Computed values

HSE06 on r²SCAN geometries gives an In atom (bonded to 6 O; 2.48 Å from the defect) at interstitial H (charge +1; as a hydroxyl; nearest metals Zn at 2.4 Å, In at 2.5 Å, Zn at 2.6 Å, Ga at 3.3 Å and Ga at 3.7 Å) in low-density non-crystalline InGaZnO₄ (mass density 4.75 g/cm³) (remark: such values missed their lab check, which had only other elements; a learned potential made the glass) a quadrupole coupling C_Q of ¹¹⁵In of 272 MHz.